First-principles data

Within LDA, a (0 0 1) slab of orthorhombic W<sub>2</sub>Cr (space group Cmcm, orthorhombic) (film thickness 4.3 Å) is found to have an average DOS within approximately ±0.2 eV of the Fermi level of 1.079 states/eV per atom.

Pd2Au2AgCu2 (space group C2/m) was studied in HSEsol, where its average DOS within approximately ±0.2 eV of the Fermi level equals 0.225 states/eV per atom.

A (11-20) slab of rhombohedral CoNiCu<sub>2</sub> (space group R-3m, rhombohedral) (film thickness 7.4 Å) was studied in GGA-PBEsol, where its average DOS within approximately ±0.2 eV of the Fermi level equals 0.976 states/eV per atom, its spin polarization near the Fermi level equals -58.85 % and its highest spin magnetic moment among all atomic sites equals 1.826 μ_B.

A (3 1 1) slab of cubic copper germanide (space group Pm-3m, cubic) (film thickness 4.4 Å) was studied in HSE, where its average DOS within approximately ±0.2 eV of the Fermi level equals 0.194 states/eV per atom.

The (100) surface of RuCo4Ni2 (space group I4mm) (6.3 Å film) was studied in rVV10 (remark: doubtful: the cells may differ in a second way, such as a distortion that only some of them made, so their differences needn't come from the stated change), where its average DOS within approximately ±0.2 eV of the Fermi level equals 1.332 states/eV per atom, its spin polarization near the Fermi level equals -44.79 % and its highest spin magnetic moment among all atomic sites equals 1.861 μ_B.

The (11-20) surface of CuSnSb (space group P3m1) (6.1 Å film) was studied in HSE (remark: doubtful), where its average DOS within approximately ±0.2 eV of the Fermi level equals 0.270 states/eV per atom.

The (11-20) surface of NbCuSe2 (space group P63mc) (7.0 Å film) was studied in GGA-PBEsol, where its average DOS within approximately ±0.2 eV of the Fermi level equals 0.282 states/eV per atom.

A (1 1 1) slab of cubic Rh<sub>3</sub>Sn (space group Pm-3m, cubic) (film thickness 11.3 Å) was studied in r²SCAN, where its average DOS within approximately ±0.2 eV of the Fermi level equals 0.959 states/eV per atom.

tetragonal Ca<sub>5</sub>RhPd<sub>4</sub> (space group P4/mmm, tetragonal) was studied in r²SCAN, where its average DOS within approximately ±0.2 eV of the Fermi level equals 0.362 states/eV per atom.

A (1 0 0) slab of tetragonal Sr<sub>2</sub>Pd (space group I4/mcm, tetragonal) (film thickness 14.9 Å) was studied in r²SCAN (remark: doubtful), where its average DOS within approximately ±0.2 eV of the Fermi level equals 0.419 states/eV per atom.

Within r²SCAN+D3(BJ), Ni5SiSe2 (space group I4/mmm) is found to have an average DOS within approximately ±0.2 eV of the Fermi level of 0.529 states/eV per atom.

Within v2-sregTM, orthorhombic IrNi<sub>5</sub> (space group Amm2, orthorhombic) is found to have an average DOS within approximately ±0.2 eV of the Fermi level of 1.529 states/eV per atom, a spin polarization near the Fermi level of -61.59 % and a highest spin magnetic moment among all atomic sites of 0.808 μ_B.

Within GGA-PBEsol, tetragonal NbRu<sub>3</sub>Ge<sub>2</sub> (space group P4/mmm, tetragonal) is found to have an average DOS within approximately ±0.2 eV of the Fermi level of 0.558 states/eV per atom, a Hill shear modulus of 84.09 GPa, a modulus of elasticity (Hill average) of 226.5 GPa, an elastic tensor component C<sub>11</sub> of 374.3 GPa, an elastic tensor component C<sub>12</sub> of 155.7 GPa and an elastic tensor component C<sub>13</sub> of 201.8 GPa.

Within HSE, the (100) surface of Ru2CoAl3 (space group P4/nmm) (4.1 Å film) is found to have an average DOS within approximately ±0.2 eV of the Fermi level of 0.449 states/eV per atom, a spin polarization near the Fermi level of 19.68 % and a highest spin magnetic moment among all atomic sites of 1.778 μ_B.

Within HSE12s, BaCuSe2 (space group P4/nmm) is found to have an average DOS within approximately ±0.2 eV of the Fermi level of 0.251 states/eV per atom.

Within r²SCAN, the (100) surface of Hf2Co2Zn (space group Immm) (8.0 Å film) is found to have an average DOS within approximately ±0.2 eV of the Fermi level of 0.685 states/eV per atom.

Within GGA-PBEsol, a (0 0 1) slab of tetragonal Pd<sub>4</sub>P (space group I4<sub>1</sub>/a, tetragonal) (film thickness 5.6 Å) is found to have an average DOS within approximately ±0.2 eV of the Fermi level of 0.636 states/eV per atom.

Within GGA-PBEsol, a (1 0 0) slab of tetragonal PdZn<sub>3</sub> (space group I4/mmm, tetragonal) (film thickness 9.4 Å) (remark: doubtful) is found to have an average DOS within approximately ±0.2 eV of the Fermi level of 0.249 states/eV per atom.

Within r²SCAN, a (0 0 1) slab of orthorhombic Ti<sub>5</sub>MnPt<sub>6</sub> (space group Immm, orthorhombic) (film thickness 11.8 Å) (remark: doubtful) is found to have an average DOS within approximately ±0.2 eV of the Fermi level of 0.803 states/eV per atom, a spin polarization near the Fermi level of -4.62 % and a highest spin magnetic moment among all atomic sites of 4.050 μ_B.

A (0 0 1) slab of orthorhombic SrRu<sub>2</sub>Ge<sub>2</sub> (space group Fddd, orthorhombic) (film thickness 9.7 Å) was studied in GGA-PBEsol, where its average DOS within approximately ±0.2 eV of the Fermi level equals 0.542 states/eV per atom.

Within optB88-vdW, the (010) surface of Pt5In (space group Cmmm) (6.0 Å film) (remark: doubtful) is found to have an average DOS within approximately ±0.2 eV of the Fermi level of 0.910 states/eV per atom.

A (1 1 0) slab of tetragonal VIr<sub>2</sub>Zn (space group P4/mmm, tetragonal) (film thickness 9.9 Å) was studied in r²SCAN, where its average DOS within approximately ±0.2 eV of the Fermi level equals 0.635 states/eV per atom.

Within mBEEF, a film, in (0001) orientation, of La<sub>2</sub>Pt<sub>6</sub>Zn (film thickness ~12 Å, plane indexed on the ordered lattice) is found to have an average DOS within approximately ±0.2 eV of the Fermi level of 0.239 states/eV per atom.

Within rev-vdW-DF2, a (1 1 0) slab of tetragonal TiWN (space group I4<sub>1</sub>md, tetragonal) (film thickness 6.0 Å) is found to have an average DOS within approximately ±0.2 eV of the Fermi level of 0.844 states/eV per atom.